First-principles data

NiRaC2(100) in P4/nmm, tetragonal by r2SCAN (remark: on (100), next to Ni and Ra, at a higher saddle than the lowest, with the bond at 0.82 Å) -> transition-state energy for splitting H2 in r2SCAN 0.15 eV
Li2PdSn in F-43m, (111) surface by r2SCAN (remark: on the second side of (111), next to Pd) -> transition-state energy for splitting H2 in r2SCAN -0.03 eV, energy of H2's fragments side by side in r2SCAN -0.40 eV
MnLa2O4(100) in P42/ncm, tetragonal by r2SCAN (remark: on (100), next to Mn and O, at a higher saddle than the lowest, with the bond at 0.97 Å) -> transition-state energy for splitting H2 in r2SCAN 0.42 eV
SnNi2Mg3(100) in Fd-3m, cubic by r2SCAN (remark: on the second side of (100), next to Ni, at a higher saddle than the lowest, with the bond at 1.34 Å) -> transition-state energy for splitting H2 in r2SCAN -0.24 eV